Simulation summary

compound, case, theory, remark, result
hydroxylated α-Al2O3(0001) surface with 15.3 bridging OH groups per nm², "O atom (in a molecule with no bond to the surface; bonded to H and C; accepting an H bond from O, donating an H bond to O) of intact adsorbed acetylacetone (enol), coverage 0.73 per nm²", HSE06 ΔSCF on r²SCAN+rVV10 geometries, -, O 1s XPS peak position on a binding-energy scale zeroed at the adsorbate-free surface's vacuum level and calibrated with one measured line 537.98 eV; XPS chemical shift of O 1s from the substrate component 3.82 eV
"hydroxylated monoclinic HfO2(-111), with 2.3 terminal OH and 2.3 bridging OH per nm²", "O atom (bonded to C and Si, and to Hf of the surface) of intact adsorbed SiMe3(OMe), coverage 0.76 per nm²", r²SCAN ΔSCF on r²SCAN+rVV10 geometries, "its lab check passed, but had no case like this; at best metastable, as a reacted form is lower", O 1s XPS peak position on a binding-energy scale zeroed at the adsorbate-free surface's vacuum level and calibrated with one measured line 538.13 eV; XPS chemical shift of O 1s from the substrate component 2.93 eV; initial-state O 1s chemical shift referenced to the substrate signal 1.82 eV; O 1s final-state shift vs. the substrate line 1.11 eV